Computed values

0°-aligned BN/BN bilayer (bottom layer Ab, top layer Bc), sites labeled bottom to top, uppercase for anions, external vertical electric field D/ε0, upward taken as positive, frozen geometry
functional: rev-vdW-DF2
remark: not checked against measurements
out-of-plane electronic polarizability per area over ε0 (slope of the potential step against the field): 4.20 Å

a 3-layer stack of WSe2 in AbA BcB CaC stacking, sites lettered from the bottom, anions in capitals, in an applied vertical field D/ε0, positive upward, atoms held fixed
functional: rev-vdW-DF2
remark: not checked against measurements
out-of-plane electronic polarizability per area over ε0 (slope of the potential step against the field): 17.01 Å